According to RPBE//r2SCAN+rVV10, the reaction N-H* + MoF6 → N-MoF5* + HF (first ligand exchange) on β-Si$_3$N$_4$(0001) with 6.0 surface NH$_2$ and 6.0 surface NH species per square nanometre (lateral cell area of 1.50 nm²) (remark: r2SCAN+rVV10 missed its lab check on barriers; a lower path may exist) has an activation barrier (from the adsorbed state) of 1.09 eV, a transition-state energy (relative to the separated reactants) of 1.24 eV and an overall barrier (largest rise from any state to a later one, desorption included) of 1.24 eV. According to rev-vdW-DF2//r2SCAN+rVV10, the reaction O-H* + Hf(MeCp)2Me2 → O-Hf(MeCp)Me2* + MeCpH (Hf(MeCp)2Me2 = dimethylbis(methylcyclopentadienyl)hafnium) on a-HfO$_2$ (6.7 OH/nm²) (slab cell with a surface area of 1.19 nm²) (remark: r2SCAN+rVV10 missed its lab check on barriers; a lower path may exist; crowded by its periodic images; one patch of a glass that a learned potential made) has an activation barrier (from the adsorbed state) of 1.29 eV and a transition-state energy (relative to the separated reactants) of 0.13 eV. At the r2SCAN+rVV10 level, the reaction O-SiMe3* + H2O2 → O-SiMe2(OMe)* + H2O (oxidant's insertion; following O-H* + SiMe3(NMe2) → O-SiMe3* + HNMe2; the grafted Si is bonded to one O of the surface) on α-cristobalite SiO2(101) with 4.9 single silanols per nm² (1.63 nm² cell) (remark: not checked against measurements) shows an activation barrier (from the adsorbed state) of 1.28 eV, a transition-state energy (relative to the separated reactants) of 0.53 eV and a reverse barrier (from the adsorbed products) of 4.85 eV. According to RPBE//r2SCAN+rVV10, the reaction Hf(NEtMe)4 → Hf(NEtMe)3* + NEtMe* (Hf(NEtMe)4 = tetrakis(ethylmethylamido)hafnium) on W(110), with half a layer of O in threefold hollows (2×1) (1.13 nm² cell) (remark: r2SCAN+rVV10 missed its lab check on barriers; crowded by its periodic images) has an activation barrier (from the adsorbed state) of 0.17 eV and a transition-state energy (relative to the separated reactants) of 1.68 eV. According to optB88-vdW//r2SCAN+rVV10, the reaction Mo(NMe2)4 → Mo(NMe2)3* + NMe2* (Mo(NMe2)4 = tetrakis(dimethylamido)molybdenum) on bare TiN(100) (1.16 nm² cell) (remark: r2SCAN+rVV10 missed its lab check on barriers; a higher saddle may lie on the way; a structure isn't fully relaxed; crowded by its periodic images; the path was followed in a higher electronic state) has an activation barrier (from the adsorbed state) of 0.69 eV and a transition-state energy (relative to the separated reactants) of -2.14 eV. At the HSE06-D3(BJ)//r2SCAN+rVV10 with a ωB97M-V cluster correction level, the etch step (*GeF)(*Si)2SiF + HF(g) → (*GeF)(*Si)SiF2 + *SiH (HF breaking the Si-Si back bond) on Si0.5Ge0.5(100)-(2×1), with one F on each dimer atom (at the Si that starts bonded to F at 1.60, Si at 2.35, Si at 2.36 and Ge at 2.47 Å, whose 2.36 Å bond breaks, 1.22 nm² cell) (remark: r2SCAN+rVV10 missed its lab check on barriers; one random arrangement of the alloy) shows an activation barrier (from the adsorbed state) of 1.79 eV, a transition-state energy (relative to the separated reactants) of 1.28 eV and a reverse barrier of 2.19 eV. According to optB88-vdW//r2SCAN+rVV10, the reaction O-H* + Ru(EtCp)(NC4H4) → O-Ru(NC4H4)* + EtCpH (Ru(EtCp)(NC4H4) = (ethylcyclopentadienyl)(pyrrolyl)ruthenium) on amorphous Al2O3 with 7.2 OH per nm² (1.11 nm² cell) (remark: r2SCAN+rVV10 missed its lab check on barriers; a lower path may exist; one patch of a glass that a learned potential made; the slab has a lower form) has an activation barrier (from the adsorbed state) of 2.51 eV and a transition-state energy (relative to the separated reactants) of 0.33 eV. At the ωB97M-V//r2SCAN+rVV10 level, the etch step (*Si)2(*SiH)SiH + HBr(g) → (*Si)2(*SiH)SiBr + H2(g) (HBr replacing H) on (2×1)-reconstructed Si(100) carrying one H on every dimer atom (A = 1.18 nm² per surface cell) (remark: r2SCAN+rVV10 missed its lab check on barriers) shows an activation barrier (from the adsorbed state) of 1.27 eV, a transition-state energy (relative to the separated reactants) of 1.09 eV, a reverse barrier (from the adsorbed products) of 2.02 eV and an overall barrier (largest rise from any state to a later one, desorption included) of 1.27 eV.